First-principles data

Calculations on the reaction Ru(chd)(CO)3 → Ru(chd)(CO)2* + CO* (Ru(chd)(CO)3 = tricarbonyl(1,3-cyclohexadiene)ruthenium) at a full inhibitor layer of pyridine (bound by pyridine → C5H4N* + ½ H2; 4.5 per nm²), less one molecule per cell, on pristine TiN(100) (1.78 nm² cell, gas at 10 Pa) with transition-state theory on optB88-vdW//r2SCAN+rVV10 (remark: not checked against measurements; the product can fall back, so it assumes a further step that takes 1 s; with estimated vibrations) yield a log10 of the net rate per site in s⁻¹ at 150 °C, ignoring competing reactions of -15.5, a log10 of the net rate per site in s⁻¹ at 250 °C, ignoring competing reactions of -15.5 and a log10 of the net rate per site in s⁻¹ at 350 °C, ignoring competing reactions of -15.4. Calculations on the reaction [C2H3O2]* + TiCl4 → Cl* + [C2H3O2]TiCl3 at a full inhibitor layer of acetic acid (bound by AcOH + NH2* → C2H3O2* + NH3; 4.3 per nm²), less one molecule per cell, on amorphous Si3N4 with 4.3×10¹⁴ cm⁻² NH2 and 4.3×10¹⁴ cm⁻² NH (1.16 nm² cell, gas at 10 Pa) with transition-state theory on HSE06-D3(BJ)//r2SCAN+rVV10 (remark: not checked against measurements; its edge-sharing tetrahedra may be unusually reactive; one patch of a glass that a learned potential made; the slab has a lower form; with estimated vibrations) yield a log10 of the net rate per site in s⁻¹ at 150 °C, ignoring competing reactions of -13.1, a log10 of the net rate per site in s⁻¹ at 250 °C, ignoring competing reactions of -8.1 and a log10 of the net rate per site in s⁻¹ at 350 °C, ignoring competing reactions of -5.4. Calculations on the reaction MoCp2H2 → MoH(C5H5)2* + H* (MoCp2H2 = bis(cyclopentadienyl)dihydridomolybdenum) at a full inhibitor layer of bis(dimethylamino)dimethylsilane (bound by SiMe2(NMe2)2 → SiC4H12N* + C2H6N*; 1.3 per nm²) on W (110), bare (1.48 nm² cell, gas at 10 Pa) with transition-state theory on rev-vdW-DF2//r2SCAN+rVV10 (remark: not checked against measurements; assumes that the H is carried off; from a constrained structure, not a true saddle; the inhibitors move aside, over an unknown barrier; the top may be a constrained point on the way into the layer; with estimated vibrations) yield a log10 of the net rate per site in s⁻¹ at 150 °C, ignoring competing reactions of -19.2, a log10 of the net rate per site in s⁻¹ at 250 °C, ignoring competing reactions of -15.7 and a log10 of the net rate per site in s⁻¹ at 350 °C, ignoring competing reactions of -13.3. Calculations on the reaction Ru(CO)3(tmm·H)* + H2 → RuH(CO)3* + tmm·H2 on hydroxylated monoclinic ZrO2(-111), with 4.5 bridging OH per nm², carrying the product of O-H* + Ru(tmm)(CO)3 → O-Ru(CO)3(tmm·H)* (1.33 nm² cell, gas at 10 Pa) with transition-state theory on r2SCAN+rVV10 (remark: not checked against measurements; with estimated vibrations) yield a log10 of the net rate per site in s⁻¹ at 150 °C, ignoring competing reactions of -10.3, a log10 of the net rate per site in s⁻¹ at 250 °C, ignoring competing reactions of -7.9, a log10 of the net rate per site in s⁻¹ at 350 °C, ignoring competing reactions of -6.2 and a log10 of the net rate per site in s⁻¹ at 450 °C, ignoring competing reactions of -5.0. With transition-state theory on r2SCAN+rVV10, we obtain for the reaction O-[C3H9Si]* + Mo(NtBu)2(NMe2)2 → O-Mo(NtBu)2(NMe2)* + [C3H9Si]NMe2 (Mo(NtBu)2(NMe2)2 = bis(tert-butylimido)bis(dimethylamido)molybdenum) at a full inhibitor layer of (dimethylamino)trimethylsilane (bound by SiMe3(NMe2) + H* → SiC3H9* + C2H7N; 2.7 per nm²) on amorphous Al2O3 surface with an OH density of 7.2 nm⁻² (1.11 nm² cell, gas at 10 Pa) (remark: not checked against measurements; crowded by its periodic images; one patch of a glass that a learned potential made; the slab has a lower form; with estimated vibrations) a log10 of the net rate per site in s⁻¹ at 150 °C, ignoring competing reactions of -22.5, a log10 of the net rate per site in s⁻¹ at 250 °C, ignoring competing reactions of -19.3 and a log10 of the net rate per site in s⁻¹ at 350 °C, ignoring competing reactions of -17.1. Calculations on the reaction Hf(NO3)4 → HfN4O12* (with its ring open) at a full inhibitor layer of butanethiol (bound by BuSH → C4H9S* + ½ H2; 5.7 per nm²) on Ru (0001), bare (1.57 nm² cell, gas at 10 Pa) with transition-state theory on optB88-vdW//r2SCAN+rVV10 (remark: not checked against measurements; a product has no bond to the surface, and might desorb; an unconfirmed saddle; the adsorbed precursor is ionized, so this holds only at about one per cell; the inhibitors move aside, over an unknown barrier; with estimated vibrations) yield a log10 of the net rate per site in s⁻¹ at 150 °C, ignoring competing reactions of -22.2, a log10 of the net rate per site in s⁻¹ at 250 °C, ignoring competing reactions of -18.4 and a log10 of the net rate per site in s⁻¹ at 350 °C, ignoring competing reactions of -15.7. With transition-state theory on r2SCAN+rVV10, we obtain for the reaction RuO4 → RuO3* + O* at a full inhibitor layer of trichloro(propyl)silane (bound by Si(nPr)Cl3 → SiC3H7Cl2* + Cl*; 2.0 per nm²), less one molecule per cell, on Cu (111), bare (1.48 nm² cell, gas at 10 Pa) (remark: not checked against measurements; the inhibitors move aside, over an unknown barrier; the product can fall back, so it assumes a further step that takes 1 s; with estimated vibrations) a log10 of the net rate per site in s⁻¹ at 150 °C, ignoring competing reactions of -6.2, a log10 of the net rate per site in s⁻¹ at 250 °C, ignoring competing reactions of -4.9 and a log10 of the net rate per site in s⁻¹ at 350 °C, ignoring competing reactions of -4.0. With transition-state theory on rev-vdW-DF2//r2SCAN+rVV10, we obtain for the reaction BuNH2 → C4H10N* + H* (by C-H scission; BuNH2 = butylamine) on bare Mo(110) (1.12 nm² cell, gas at 10 Pa) (remark: this method missed its lab check on sticking probabilities; assumes that the H is carried off) a log10 of the net rate per site in s⁻¹ at 150 °C, ignoring competing reactions of 4.5, a log10 of the net rate per site in s⁻¹ at 250 °C, ignoring competing reactions of 4.4, a log10 of the net rate per site in s⁻¹ at 350 °C, ignoring competing reactions of 4.4 and a log10 of the net rate per site in s⁻¹ at 450 °C, ignoring competing reactions of 4.3. Calculations on the reaction BuSH → SBu* + H* (by S-H scission; BuSH = butanethiol) on (0001) facet of hexagonal La2O3 bearing 10.0 hydroxyl (OH) groups per square nanometer (1.20 nm² cell, gas at 10 Pa) with transition-state theory on HSE06-D3(BJ)//r2SCAN+rVV10 (remark: r2SCAN+rVV10 missed its lab check on sticking probabilities; includes a rearrangement of the surface; no saddle was found; the product can fall back, so it assumes a further step that takes 1 s; the slab has a lower form; the surface has many forms, and lower ones may exist; with estimated vibrations) yield a log10 of the net rate per site in s⁻¹ at 150 °C, ignoring competing reactions of 3.9, a log10 of the net rate per site in s⁻¹ at 250 °C, ignoring competing reactions of 0.8, a log10 of the net rate per site in s⁻¹ at 350 °C, ignoring competing reactions of -1.5 and a log10 of the net rate per site in s⁻¹ at 450 °C, ignoring competing reactions of -3.1. Calculations on the reaction MoO2Cl2 → MoO2Cl* + Cl* at a full inhibitor layer of trimethoxy(propyl)silane (bound by Si(nPr)(OMe)3 → SiC6H15O3* + ½ H2; 1.8 per nm²), less one molecule per cell, on Pt (111), bare (1.67 nm² cell, gas at 10 Pa) with transition-state theory on optB88-vdW//r2SCAN+rVV10 (remark: not checked against measurements; an unconfirmed saddle; the product can fall back, so it assumes a further step that takes 1 s; with estimated vibrations) yield a log10 of the net rate per site in s⁻¹ at 250 °C, ignoring competing reactions of 3.6, a log10 of the net rate per site in s⁻¹ at 400 °C, ignoring competing reactions of 0.9 and a log10 of the net rate per site in s⁻¹ at 550 °C, ignoring competing reactions of -1.6. Calculations on the reaction [C2H3O2]* + Hf(OtBu)4 → OtBu* + [C2H3O2]Hf(OtBu)3 (Hf(OtBu)4 = tetrakis(tert-butoxo)hafnium) at a full inhibitor layer of acetic acid (bound by AcOH + OH* → C2H3O2* + H2O; 3.4 per nm²) on amorphous SiO2 surface with an OH density of 4.1 nm⁻² (1.45 nm² cell, gas at 10 Pa) with transition-state theory on optB88-vdW//r2SCAN+rVV10 (remark: not checked against measurements; an unconfirmed saddle; one patch of a glass that a learned potential made; the slab has a lower form; with estimated vibrations) yield a log10 of the net rate per site in s⁻¹ at 150 °C, ignoring competing reactions of -1.1, a log10 of the net rate per site in s⁻¹ at 250 °C, ignoring competing reactions of -2.0 and a log10 of the net rate per site in s⁻¹ at 350 °C, ignoring competing reactions of -2.6. Calculations on the reaction MoCl5 → MoCl4* + Cl* at a full inhibitor layer of 3-hexyne (bound by hexyne + H* → C6H11*; 2.5 per nm²) on amorphous HfO2 with 6.7 OH per nm² (1.19 nm² cell, gas at 10 Pa) with transition-state theory on optB88-vdW//r2SCAN+rVV10 (remark: not checked against measurements; an unconfirmed saddle; in the adsorbed product the ligand only bridges to the surface; includes a rearrangement of the surface; one patch of a glass that a learned potential made; the adsorbed precursor is ionized, so this holds only at about one per cell; the product can fall back, so it assumes a further step that takes 1 s; with estimated vibrations) yield a log10 of the net rate per site in s⁻¹ at 250 °C, ignoring competing reactions of -2.8, a log10 of the net rate per site in s⁻¹ at 400 °C, ignoring competing reactions of -2.9 and a log10 of the net rate per site in s⁻¹ at 550 °C, ignoring competing reactions of -4.7. Calculations on the reaction C6H17N2Si* + H2 → SiMe2(NMe2)2 + H* at a full inhibitor layer of bis(dimethylamino)dimethylsilane (bound by SiMe2(NMe2)2 → SiC6H17N2* + ½ H2; 0.7 per nm²) on Co (0001), bare (1.47 nm² cell, gas at 10 Pa) with transition-state theory on optB88-vdW//r2SCAN+rVV10 (remark: r2SCAN+rVV10 missed its lab check on layers' densities and losses; a higher saddle may lie on the way; includes a rearrangement of the surface) yield a log10 of the net rate per site in s⁻¹ at 150 °C, ignoring competing reactions of 1.2, a log10 of the net rate per site in s⁻¹ at 250 °C, ignoring competing reactions of 2.0, a log10 of the net rate per site in s⁻¹ at 350 °C, ignoring competing reactions of 2.6 and a log10 of the net rate per site in s⁻¹ at 450 °C, ignoring competing reactions of 3.0. Calculations on the reaction O-H* + Ru(tmm)(CO)3 → O-Ru(CO)3(tmm·H)* (Ru(tmm)(CO)3 = tricarbonyl(trimethylenemethane)ruthenium) at a full inhibitor layer of pyridine (bound by pyridine + H* → C5H6N*; 1.4 per nm²), less one molecule per cell, on amorphous TiO2 surface with an OH density of 4.1 nm⁻² (1.46 nm² cell, gas at 10 Pa) with transition-state theory on rev-vdW-DF2//r2SCAN+rVV10 (remark: not checked against measurements; one patch of a glass that a learned potential made; the product can fall back, so it assumes a further step that takes 1 s; with estimated vibrations) yield a log10 of the net rate per site in s⁻¹ at 150 °C, ignoring competing reactions of -6.1, a log10 of the net rate per site in s⁻¹ at 250 °C, ignoring competing reactions of -7.5 and a log10 of the net rate per site in s⁻¹ at 350 °C, ignoring competing reactions of -8.5. Calculations on the reaction Ru(tmm)(CO)3 → Ru(tmm)(CO)2* + CO* (Ru(tmm)(CO)3 = tricarbonyl(trimethylenemethane)ruthenium) at a full inhibitor layer of aniline (bound by aniline → C6H6N* + H*; 2.7 per nm²) on pristine NiSi(010) in the Pnma setting, where b is the smallest lattice parameter (1.13 nm² cell, gas at 10 Pa) with transition-state theory on r2SCAN+rVV10 (remark: not checked against measurements; from a constrained structure, not a true saddle; the product can fall back, so it assumes a further step that takes 1 s; the slab has a lower form; with estimated vibrations) yield a log10 of the net rate per site in s⁻¹ at 150 °C, ignoring competing reactions of -17.3, a log10 of the net rate per site in s⁻¹ at 250 °C, ignoring competing reactions of -17.0 and a log10 of the net rate per site in s⁻¹ at 350 °C, ignoring competing reactions of -16.8. Calculations on the reaction OH* + aniline → NHPh* + H2O on amorphous Ta2O5 surface with an OH density of 4.7 nm⁻² (1.27 nm² cell, gas at 10 Pa) with transition-state theory on optB88-vdW//r2SCAN+rVV10 (remark: r2SCAN+rVV10 missed its lab check on sticking probabilities; one patch of a glass that a learned potential made; the slab has a lower form) yield a log10 of the net rate per site in s⁻¹ at 150 °C, ignoring competing reactions of -2.7, a log10 of the net rate per site in s⁻¹ at 250 °C, ignoring competing reactions of 0.1, a log10 of the net rate per site in s⁻¹ at 350 °C, ignoring competing reactions of 0.3 and a log10 of the net rate per site in s⁻¹ at 450 °C, ignoring competing reactions of 0.1.